Computed values

crystal  space group  functional  result
Au2BaGeSe3S  P1, triclinic  r2SCAN and r2SCAN+rVV10  n for E ∥ (θ = 34° from z, φ = −90° from x) 2.497; n for E ∥ (θ = 57° from z, φ = 99° from x) 2.640; n for E ∥ (θ = 86° from z, φ = 6° from x) 2.837
ZnGaAlF6 (zinc gallium aluminum fluoride)  P312, trigonal  r2SCAN meta-GGA  ordinary index of refraction n_o (E ⊥ c) 1.539; refractive index for light polarized along the c axis 1.547
BaSc2F8 (barium scandium fluoride)  C2, monoclinic  r2SCAN meta-GGA  n for E ∥ (θ = 27° from z, φ = 0° from x) 1.515; refractive index for light polarized along the b axis 1.521; n for E ∥ (θ = 63° from z, φ = 180° from x) 1.541
BaCaMgAs2 (barium calcium magnesium arsenide)  Cmc21, orthorhombic  r2SCAN meta-GGA  index of refraction for a-polarized light 2.844; refractive index for light polarized along the b axis 2.861; refractive index for light polarized along the c axis 2.827
chalcopyrite Ga0.5Al0.5As  -  r2SCAN meta-GGA  ordinary index of refraction n_o (E ⊥ c) 3.107; refractive index for light polarized along the c axis 3.106
Sr2MgBi2  Cmc21  r2SCAN meta-GGA  index of refraction for a-polarized light 3.181; refractive index for light polarized along the b axis 3.136; refractive index for light polarized along the c axis 3.141
MgBeTe2 (magnesium beryllium telluride)  Pmn21, orthorhombic  r2SCAN and r2SCAN+rVV10  index of refraction for a-polarized light 2.438; refractive index for light polarized along the b axis 2.449; refractive index for light polarized along the c axis 2.432
triclinic hilgardite (Ca2B5O9Cl·H2O)  P1, triclinic  r2SCAN meta-GGA  n for E ∥ (θ = 42° from z, φ = 79° from x) 1.637; n for E ∥ (θ = 48° from z, φ = −104° from x) 1.647; n for E ∥ (θ = 88° from z, φ = −13° from x) 1.684
Zn(NH3)CO3  Pna21  r2SCAN and r2SCAN+rVV10  index of refraction for a-polarized light 1.600; refractive index for light polarized along the b axis 1.582; refractive index for light polarized along the c axis 1.513
Ag5AuF4 (silver gold fluoride)  Cm, monoclinic  r2SCAN meta-GGA  refractive index for light polarized along the b axis 2.303; n for E ∥ (θ = 58° from z, φ = 0° from x) 2.348; n for E ∥ (θ = 32° from z, φ = 180° from x) 2.646
SrSi6N8  Imm2, orthorhombic  r2SCAN meta-GGA  index of refraction for a-polarized light 2.049; refractive index for light polarized along the b axis 2.065; refractive index for light polarized along the c axis 2.102
monoclinic digallium trisulfide  Cc, monoclinic  r2SCAN meta-GGA  refractive index for light polarized along the b axis 2.345; n for E ∥ (θ = 57° from z, φ = 0° from x) 2.346; n for E ∥ (θ = 33° from z, φ = 180° from x) 2.388
beta-silver gallate  -  r2SCAN meta-GGA  index of refraction for a-polarized light 2.161; refractive index for light polarized along the b axis 2.194; refractive index for light polarized along the c axis 2.199
Zn2P2S7  C2, monoclinic  r2SCAN meta-GGA  refractive index for light polarized along the b axis 2.234; n for E ∥ (θ = 71° from z, φ = 180° from x) 2.303; n for E ∥ (θ = 19° from z, φ = 0° from x) 2.376
AsSeS  P21, monoclinic  r2SCAN meta-GGA  refractive index for light polarized along the b axis 2.491; n for E ∥ (θ = 44° from z, φ = 0° from x) 2.586; n for E ∥ (θ = 46° from z, φ = 180° from x) 2.691
BaInBF6  P1, triclinic  r2SCAN meta-GGA  n for E ∥ (θ = 52° from z, φ = −67° from x) 1.590; n for E ∥ (θ = 50° from z, φ = 64° from x) 1.597; n for E ∥ (θ = 63° from z, φ = 179° from x) 1.615
K2SnO2 (potassium tin oxide)  P212121, orthorhombic  r2SCAN meta-GGA  index of refraction for a-polarized light 1.877; refractive index for light polarized along the b axis 1.898; refractive index for light polarized along the c axis 1.849
AgAlGeS4  I-4  r2SCAN meta-GGA  ordinary index of refraction n_o (E ⊥ c) 2.296; refractive index for light polarized along the c axis 2.300
In3AsS3  Cm, monoclinic  r2SCAN meta-GGA  n for E ∥ (θ = 23° from z, φ = 0° from x) 2.503; n for E ∥ (θ = 67° from z, φ = 180° from x) 2.576; refractive index for light polarized along the b axis 2.650